Computed values

formula, space group, case, method, result
BaCaCrF7, P2/c, "(010) surface, ending in half a plane of F over 2 F", r2SCAN+U, moment within spheres of topmost atoms (Cr) 2.36 μB
(111)-oriented cubic TbCu4Au surface, F-43m, "Au-terminated, with Cu beneath", r2SCAN, work function 4.5 eV